{"formula": "SrCuSb", "sg": "P63/mmc", "case": "substitutional Ge on the Sb site (Ge(Sb)), 1 in 8", "xc": "RPBE", "remark": "doubtful: it includes the strain energy of another functional's geometry", "substitution energy [eV]": 0.85}
{"formula": "Au2P3", "sg": "C2/m", "case": "substitutional Ag on the Au site (Ag(Au)) (2-fold site), 1 in 12", "xc": "PBEsol", "substitution energy [eV]": 0.30}
{"formula": "α-Si3N4", "sg": "P31c", "case": "substitutional C on the N site (C(N)) (site 4 of 4), 1 in 16", "xc": "PET-OMat-S (machine-learned potential)", "substitution energy [eV]": 3.75}
{"formula": "NiAgCu2Al2", "sg": "P4mm", "case": "substitutional Li on the Ni site (Li(Ni)), 1 in 4", "xc": "WC", "remark": "doubtful: it includes the strain energy of another functional's geometry", "substitution energy [eV]": 0.49}
{"formula": "Cu2O", "sg": "Pn-3m", "case": "substitutional Co on the Cu site (Co(Cu)), 1 in 16", "xc": "PBEsol", "substitution energy [eV]": 0.96}
{"formula": "Cs2PtI6", "sg": "Fm-3m", "case": "substitutional Fe on the Pt site (Fe(Pt)), 1 in 4", "xc": "PBEsol", "substitution energy [eV]": 0.87}
{"formula": "WMoS2Se2", "sg": "P3m1", "case": "substitutional Ta on the W site (Ta(W)), 1 in 4", "xc": "SCAN", "remark": "doubtful: it includes the strain energy of another functional's geometry", "substitution energy [eV]": -0.91}
{"formula": "ordered TiS0.5Se1.5", "sg": "P3m1", "case": "substitutional Te on the Se site (Te(Se)) (site 2 of 3), 1 in 12", "xc": "r2SCAN+D3(BJ)", "substitution energy [eV]": 0.78}
{"formula": "KCNS", "sg": "Pbcm", "case": "O substituting for N, 1 in 8", "xc": "WC", "remark": "doubtful: it includes the strain energy of another functional's geometry", "substitution energy [eV]": -0.65}
{"formula": "TiPN3", "sg": "Amm2", "case": "O substituting for N (next to 1 P), 1 in 18", "xc": "SevenNet-0 (machine-learned potential)", "substitution energy [eV]": -2.64}
{"formula": "In2Ga2Se3Te", "sg": "P3m1", "case": "As substituting for Se (site 1 of 3), 1 in 12", "xc": "LDA", "remark": "doubtful: it includes the strain energy of another functional's geometry", "substitution energy [eV]": 1.41}
{"formula": "SiGe", "sg": "P3m1", "case": "Bi substituting for Ge (next to 4 Si), 1 in 16", "xc": "PBE", "substitution energy [eV]": 1.44}